First-principles data

At the rev-vdW-DF2 level, an ordered monolayer of the carboxylic acid C7H6O2 (R-COOH → RCOO* + ½ H2, R = phenyl) on bare WC(0001), ending in W (3.9 molecules per nm², 2 per cell) (remark: not checked against measurements; a carboxylate has bent over, and binds through its carbon too; a ring has leant over, and binds through its carbons) shows an average reaction energy per adsorbate (uncoated surface and gas as reference, negative = favourable) of -2.80 eV and a grafting energy per unit area from the vapour onto the ungrafted surface (negative = favourable) of -10.9 eV/nm².

At the DFT-PBEsol level, perovskite CaTiO3:Na,Nb (1 Na_Ca + 1 Nb_Ti per 8 f.u.) (one quasi-random cell, stress-free, space group P1, pseudocubic axes a ≤ b ≤ c) (remark: not checked against measurements; the perovskite cell's tilts and polarity may come from its cation order; the cell is polar, so this may be a frozen ferroelectric's response; includes local shifts around the defects) shows an ionic contribution to the polarization based on formal charges of 13.2 μC cm⁻².

At the transition-state theory on rev-vdW-DF2//r2SCAN+rVV10 level, the reaction O-GaMe2* + O → O-GaOMe* + Me (ligand's substitution by a radical; following O-H* + GaMe3 → O-GaMe2* + CH4; the grafted Ga is bonded to one O and one OH of the surface) on (010)-oriented β-Ga2O3 with a hydroxylated surface, 5.8 terminal and 5.8 bridge-bonded OH per nm² (1.37 nm² cell) (remark: not checked against measurements; a lower path may exist) shows a log10 of the rate constant in s⁻¹ from the adsorbed state at 100 °C of 8.3, a log10 of the rate constant in s⁻¹ from the adsorbed state at 200 °C of 9.3, a log10 of the rate constant in s⁻¹ from the adsorbed state at 300 °C of 9.9 and a log10 of the rate constant in s⁻¹ from the adsorbed state at 400 °C of 10.4.

At the DFT-HSE06 level, Y on Al's site next to a vacancy of Al in wurtzite AlN (P63mc) (charge -1, spin 1, about Cs symmetry, nucleus: Al with 4 N at 1.87 to 1.89 Å, 1.88 Å from the atom with the most spin, mean of 2 alike) (remark: the isotropic part lacks core polarization) shows an aluminum-27 A-tensor principal value closest to zero of -9.98 MHz, an aluminum-27 A-tensor principal value ranked second by magnitude of -12.2 MHz and an aluminum-27 A-tensor principal value with the largest magnitude of -12.6 MHz.

According to DFT-r2SCAN, ZrO2 (P21/c) (baddeleyite structure, axes a < b < c, β = 99°, in tension along [100], other stresses relaxed) has an energy relative to the unstrained structure at 1% tensile strain of 0.8 meV per atom, an energy relative to the unstrained structure at 2.5% tensile strain of 5.1 meV per atom, an energy relative to the unstrained structure at 5% tensile strain of 20.9 meV per atom, an energy relative to the unstrained structure at 7.5% tensile strain of 46.8 meV per atom, an energy relative to the unstrained structure at 8.8% tensile strain of 63.3 meV per atom and an energy relative to the unstrained structure at 10% tensile strain of 81.8 meV per atom.

According to PBEsol on HSE06 geometries, Pt at the Ga position in GaN (charge -1, spin 1, about C3v symmetry, nucleus: Ga with 4 N at 1.93 to 1.95 Å, 6.38 Å from the atom with the most spin, mean of 6 alike) (remark: the isotropic part lacks core polarization) has a Fermi contact term for ⁶⁹Ga of 5.18 MHz and an anisotropic part (A∥ − a_iso)/2 of the ⁶⁹Ga hyperfine interaction of 0.35 MHz.

According to PBE0-D3(BJ)//ωB97X-D3(BJ), the gas-phase oxidative addition IrCp + NH3 → IrH(NH2)Cp (remark: the same calculation in ωB97M-V missed its lab check on activation energies; strong spin-orbit coupling is left out) has a ΔH‡(298 K) relative to separated reactants on the triplet surface of -83.3 kJ/mol.

At the ωB97M-V/SMD//B3LYP-D4 level, the intermediate in the aqueous oxidation of the Si-H bond of Si(SiH3)(OH)2-H (a cluster model of silicon) by peracetic acid with HF (3 further explicit waters, etchant at 1 mol/L, its parts already together, multistep oxidation; at this point: adduct) shows a WBI(Si–H_leaving) of 0.86, an intrinsic atomic orbital partial charge on the central silicon atom of 1.18 e and an intrinsic atomic orbital (IAO) charge of the departing hydrogen of -0.18 e.

According to optB86b-vdW on r2SCAN geometries, Ga on N's site in Ta4N3 (I4/mmm) (vacancy-ordered rock-salt structure, the lowest of the inequivalent sites) (remark: not checked against measurements) has a heat of solution of gallium (references: bulk Ga, N2) of 6.58 eV.

According to DFT-r2SCAN, three-coordinated Si defect (2 × Si, 1 × O neighbors) near the interface of Si(001) with HfSiO4 (0.7 Å into the Si from interface 1, the upper (001) face of Si against HfSiO4, total charge 0, reaction: Si-H → H in one of that atom's back bonds) (remark: one path at one site in one model; the same calculation in HSE06 missed its lab check) has a forward reaction barrier of 1.95 eV.

According to PBEsol + Kubo-Greenwood, randomly placed Zn atoms on Al sites in NiAl (Pm-3m) (25.0 per 100 lattice sites, or 50% of the Al sites, atoms at rest, averaged over directions) has a ρ_res of 5.4 μΩ·cm and a ρ_res/c (c = defect concentration) of 0.22 μΩ cm per % of sites.

According to DFT-PBEsol, C migration by the interstitial mechanism in Si2N2O (Cmc21) (path: the lowest for long-range travel along one line, charge -2) (remark: a rival form or path lies close; not checked against measurements) has a lowest principal component of the activation elastic dipole tensor, transition state minus the orientation average of the ground state (positive if the crystal expands) of -11.5 eV, a middle principal value of the elastic dipole difference between the transition state and the orientational average of the ground state, positive for expansion of -5.0 eV and a maximum eigenvalue of the elastic dipole difference P_saddle − ⟨Pgs⟩, with ⟨ ⟩ the average over orientations (positive = expansive) of 6.8 eV.

According to DFT-r2SCAN, a Zn atom (bonded to 4 O; to 5 O without the defect; 3.73 Å from the defect) at interstitial H (charge +1; as a hydroxyl; nearest metals In at 2.6 Å, In at 2.7 Å, In at 2.7 Å, Zn at 2.9 Å and Ga at 2.9 Å) in amorphous In-Ga-Zn-O (In:Ga:Zn = 5:1:6) (remark: such values missed their lab check; a learned potential made the glass; includes a lasting rearrangement of the glass) has a ⁶⁷Zn quadrupole coupling constant (C_Q) of 24.1 MHz and an asymmetry parameter of the nuclear quadrupole interaction of 0.69.

According to r2SCAN ΔSCF on r2SCAN+rVV10 geometries, an N atom (in C6H18HfN3; bonded to 2 C, and to Ge of the surface) of the adsorbed product of the step Hf(NMe2)3* → Hf(NMe2)2* + NMe2* (earlier: Hf(NMe2)4 dissociates at its bond to NMe2) on bare Ge(100), with buckled dimers (p(2×2)) (coverage 0.78 per nm²) (remark: its lab check passed, but had no case like this; the product may have lower forms) has an EB(N 1s) (adsorbate-free surface E_vac = 0, calibrated to one experimental line) of 403.14 eV.

At the ωB97M-V/SMD//B3LYP-D4 level, the second transition state in the aqueous cleavage of the Si-O bond of Si(OH)3-OH by water (2 further explicit waters, in pure water, associative path; at this point: Si-O breaks and 2 H transfers) shows a WBI(Si–O_leaving) of 0.52, an intrinsic atomic orbital partial charge on the central silicon atom of 1.87 e and an intrinsic atomic orbital (IAO) charge of the departing oxygen of -0.88 e.

According to binary-encounter-Bethe (BEB) theory on G0W0 levels//ωB97X-D3(BJ), gaseous ScH(tBu)2 (name: bis(tert-butyl)hydridoscandium) (remark: not checked against measurements) has a total ionization cross section at an incident electron energy of 50 eV of 28.3 Å², a total ionization cross section at an incident electron energy of 70 eV of 29.4 Å², a total ionization cross section at an incident electron energy of 100 eV of 28.2 Å², a total ionization cross section at an incident electron energy of 200 eV of 22.0 Å², a total ionization cross section at an incident electron energy of 500 eV of 12.7 Å² and a total ionization cross section at an incident electron energy of 1000 eV of 7.66 Å².